Calculated properties

wurtzite AlN [P63mc], Ca on Al's site next to Si on Al's site, charge +1, spin 1/2, about C1 symmetry, nucleus: N with 4 Al at 1.86 to 1.90 Å, 2.79 Å from the atom with the most spin / DD-PBE0 on HSE06 geometries / isotropic ¹⁴N hyperfine coupling a: 3.56 MHz / axial ¹⁴N hyperfine coupling b (A∥ = a + 2b): 3.19 MHz / quadrupole coupling eQVzz/h of ¹⁴N: 0.10 MHz / net spin on the atom (in its Voronoi cell): 0.055 electrons
normal spinel magnesium aluminum oxide, Li_Al, chemical potentials referenced to the elemental phases / r²SCAN with HSE06 band edges (remark: not checked against measurements) / formation energy with Fermi level in mid gap: 4.56 eV / most stable charge with Fermi level in mid gap: -2 e
β-ZrF4 (-111) surface, reaction Zr(NMe2)3* + F* → Zr vacancy + ZrF(NMe2)3(g) at a top Zr atom (originally bonded to 6 F), surface unit cell of 1.80 nm² / HSE06-D3(BJ)//r²SCAN+rVV10 (remark: not checked against measurements; a state may be metastable) / desorption energy of the etch product: 2.62 eV
diamond-cubic Ge [Fd-3m], As on Ge's site next to Bi on Ge's site, in its lowest form at each charge / HSE06 / relaxation volume (charge 0): 16.2 Å³ / slope of the formation energy with tensile biaxial strain in the (001) plane (charge 0): -96 meV/% / slope of the formation energy with tensile strain under uniaxial stress along [110] (charge 0, minimum over orientations): -62 meV/% / slope of the formation energy with tensile strain under uniaxial stress along [110] (charge 0, maximum over orientations): -31 meV/%
rutile-phase GeO2 (space group P42/mnm) with 4.17% of the Ge atoms replaced by Ti (1.5×10²¹ cm⁻³), periodic neutral impurities, r2SCAN lattice of the undoped host, spin-orbit coupling neglected / r2SCAN (remark: the same calculation in HSE06 missed its lab check) / calculated change in the band gap on doping (between the host-like band edges): 0.185 eV
α-cristobalite SiO2(101) with 4.9 F per nm², then modified (O replaced by 2 F: 3.7 per nm²), recoil ejection of OSiF3 from the surface, kick along the outward normal to the group OSiF3 as a whole, which has 1 O-Si bond to the surface and whose O lies 2.54 Å below the highest atom, 1.63 nm² cell at 0 K / HSE06 on r²SCAN geometries (remark: not checked against measurements) / frozen-atom removal energy (to take neutral OSiF3 far away with every atom frozen): 6.23 eV
hafnium orthosilicate [I4_1/amd], B_Si–La_Hf center, charge 0, Cs symmetry, local vibrational mode: the 2nd highest of 3 / RPBE at r²SCAN's lattice (remark: its lab check passed, but had no case like this; may lie within the host's longitudinal optical band) / harmonic wavenumber: 1154 cm-1
1 ML H(fcc)/Ru(0001), Si atom (bonded to H and N, and to 3 Ru of the surface) of intact adsorbed SiH3(NEt2), 0.99 nm⁻² coverage / RPBE ΔSCF on r²SCAN+rVV10 geometries (remark: its lab check passed, but had no case like this) / core-level Si 2p3/2 binding energy (from the Fermi level, calibrated to one measured line): 100.38 eV
amorphous mixed oxide of indium, gallium and zinc in the atomic proportions 1:3:6, Zn atom (bonded to 5 O; 2.66 Å from the defect) at interstitial H (charge +1; as a hydroxyl; nearest metals Zn at 2.3 Å, Ga at 2.5 Å, Ga at 2.6 Å, Zn at 2.7 Å and Ga at 3.1 Å) / HSE06 on r²SCAN geometries (remark: such values missed their lab check; a learned potential made the glass) / quadrupole coupling C_Q of ⁶⁷Zn: 12.0 MHz
m-hafnium dioxide, Al_Hf–Cu_i center, most stable configuration of each charge state / DD-r²SCAN (remark: not checked against measurements) / transition level above valence band (+1/0): 3.49 eV / pressure coefficient of the transition level's height above the valence band (+1/0): 5 meV/GPa / pressure coefficient of the transition level's depth below the conduction band (+1/0): 3 meV/GPa
ordered In0.5Al0.5P [P-4m2], Cr_Al / r2SCAN / distance from the Cr atom to its nearest neighbour, P (charge -2): 2.43 Å / displacement of the Cr atom from the lattice site (charge -2): 0.02 Å
magnesia, Au_Mg, charge 0, spin 1/2, about D4h symmetry, nucleus: Au with 6 O at 2.19 to 2.37 Å, part of the defect and with the most spin / r²SCAN on HSE06 geometries (remark: transition-metal guests' couplings missed their lab check; the orbital term is left out, and may be large) / isotropic ¹⁹⁷Au hyperfine coupling a: -174 MHz / axial ¹⁹⁷Au hyperfine coupling b (A∥ = a + 2b): -23.6 MHz
bare, unpassivated (-111) surface of the monoclinic polymorph of ZrO2, N atom (bonded to 2 C and Sn, and to Zr of the surface; one of 2 alike) of intact adsorbed Sn(NMe2)4, 0.75 nm⁻² coverage / r²SCAN on r²SCAN+rVV10 geometries / Bader charge of N (ground state): -1.29 e / Bader charge of N (with the core hole, counting its charge): -1.21 e / adsorbate's gain of Bader electrons with the core hole (which overstates the charge transfer): 0.23 / range of the initial-state N 1s shifts over the like atoms (highest less lowest): 0.31 eV
CHCCHCO on Rh(100) / RPBE//rev-vdW-DF2 (remark: the same calculation in rev-vdW-DF2 missed its lab check on binding energies) / harmonic free energy of adsorption at 10 Pa (200 °C): -1.65 eV / harmonic free energy of adsorption at 10 Pa (300 °C): -1.34 eV / harmonic free energy of adsorption at 10 Pa (400 °C): -1.04 eV
otherwise H-covered diamond(001)-2×1, reaction H(g) + CH3* → CH4(g) (abstraction by a radical) at a surface C atom, a neighbouring C bears H, 1.01 nm² cell / r²SCAN+rVV10 (remark: this method missed its lab check on barriers) / activation barrier (from the adsorbed state): 1.13 eV / transition-state energy (relative to the separated reactants): 1.10 eV / reverse barrier (from the adsorbed products): 2.13 eV / overall barrier (largest rise from any state to a later one, desorption included): 1.13 eV
fluorinated bixbyite In2O3(111), with 3.4 bridging F per nm², etch step *InF + *O + HF(g) + HF(g) → *InF-F + *O-H + HF(g) (HF splitting its H-F bond over InF and O, with a second HF as the proton's relay), at a site with one In that starts bonded to O at 2.15, O at 2.16, O at 2.20, O at 2.25, O at 2.27 and F at 2.28 Å, 1.78 nm² cell / r²SCAN+rVV10 / zero-point correction to the reaction energy (from the separated reactants to the separated products): 0.11 eV